Simulation summary

| Formula | Functional | Bulk modulus B [GPa] | experiment |
|---|---|---|---|
| w-boron nitride | GFN1-xTB (tight binding) | 388 | bulk modulus 400 GPa (wurtzite, 300 K) |